First-principles data

crystal	symmetry	case	experimental value	theory	remark	result
CBr3F	Pnma	at 1.5 GPa	-	HSE06+D3(BJ)	-	average volume per atom 23.1 Å³/atom
Bi1 In1 Sc1	P4/nmm, #129	at the lattice parameters of MgScBi	-	DFT-PBEsol	-	density of electronic states g(E) within roughly 0.2 eV on either side of the Fermi level 0.871 states/eV per atom
RuFeP4	P2/m	+2% biaxial strain in the (001) plane, other dimensions held	-	MACE-MPA-0 (machine-learned potential)	-	elastic strain energy 14.05 meV atom⁻¹; average in-plane normal stress (+ tensile, − compressive) 7.743 GPa
N3 Ni1 Sr3	Cmcm, #63	-	-	DFT-r2SCAN	-	density 4.877 g/cc; mean nearest-neighbor separation 2.112 Å; unit-cell edge length a 8.819 Å; b 10.43 Å; unit cell dimension c 5.383 Å; average of the 3 shortest interatomic distances from the Ni site 1.823 Å
PdIr2Si2	P-3m1	-	-	optB88-vdW	-	density of electronic states g(E) within roughly 0.2 eV on either side of the Fermi level 0.558 states/eV per atom
CuSnO2	C2/m	-	-	rVV10	-	largest local magnetic moment (spin contribution) 0.520 μ_B
Pd1 Pt1 Ru6	Fm3̄m, #225	-	-	DFT (LDA)	-	average volume per atom 13.3 Å³/atom
HfAl2F8	C2/m	-	-	evGW@r2SCAN	-	computed direct band gap 7.678 eV
rock-salt CdS	Fm3̄m, #225	at 5 GPa	CdS (phase not stated) at ambient pressure: band gap 2.4 eV (direct, bulk)	r2SCAN+SOC	-	computed E_gap 0.72 eV
Al2 Fe9 Pt1	P3̄m1, #164	-	-	DFT-r2SCAN	-	magnetic moment 2.03 μB/atom
Ru1 V10	C2/m, #12	-	-	DFT-r2SCAN	-	density of electronic states g(E) within roughly 0.4 eV on either side of the Fermi level 1.242 states/eV per atom
I1 In2 Li1 Se3	Cm, #8	-	-	DFT-r2SCAN	-	ΔEf -0.92 eV/atom
Cd1 Se1 Sn1 Te1	P4/mmm, #123	-	-	DFT-r2SCAN	-	unit-cell edge length a 4.316 Å; unit cell dimension c 5.929 Å; density 6.580 g/cc; mean nearest-neighbor separation 2.965 Å; shortest Cd–neighbor distance in the first coordination shell 2.965 Å; longest Cd bond length in the first coordination shell 3.052 Å
Ag3 W5	C2/m, #12	-	-	DFT (LDA)	-	computed E_gap 0.00 eV
B4 Ta1 V1	Pmma, #51	-	-	MACE-MPA-0 (machine-learned potential)	-	B0 298 GPa
Al4 Cu2 Ir1	Cmmm, #65	at 4.5 GPa	-	PET-OMAD-S (machine-learned potential)	-	average volume per atom 13.8 Å³/atom
Cd1 Pb4 Se3 Te2	R3̄m, #166	-	-	optB88-vdW	doubtful: it includes the strain energy of another functional's geometry	ΔEf -0.50 eV/atom
CO₂-III	-	-	-	HISS	-	average electron effective mass 0.71 m_e
As2 O2 S1	C2, #5	biaxial ε∥ = +4.5%, (001) plane	-	HSE12	-	computed direct band gap 4.200 eV
As1 Ga10 N8 P1	C222, #21	-	-	EV93	-	density of electronic states g(E) within roughly 0.4 eV on either side of the Fermi level 0.051 states/eV per atom
Nb3 Ni4 Ru5	Pmmm, #47	biaxial ε∥ = -3%, (100) plane	-	r2SCAN+rVV10+SOC	-	density of electronic states g(E) within roughly 0.4 eV on either side of the Fermi level 0.763 states/eV per atom; elastic strain energy 31.98 meV atom⁻¹; average in-plane normal stress (+ tensile, − compressive) -13.47 GPa
Mn2Co3Al	Cmmm	-	-	DFT-r2SCAN	-	magnetic moment 1.34 μB/atom
gray Se	-	shear strain of +1.5% between the [112̄0] and [0001] directions	-	mBJ	-	median photon energy of the optical transitions 4.309 eV
Fe1 Nb1 O6 Pb2	Fm3̄m, #225	+1.6% [110] uniaxial strain	unstrained PbNb0.5Fe0.5O3 (alloy, rhombohedral perovskite, R3m): density 8.47 g/cm³ (ceramic, 298 K, X-ray density, X-ray diffraction)	DFT-HSE06	not the ground state	density 8.563 g/cc; mean nearest-neighbor separation 2.145 Å; shortest Fe–neighbor distance in the first coordination shell 1.999 Å; longest Fe bond length in the first coordination shell 2.032 Å; strain averaged over the two transverse directions -0.445 %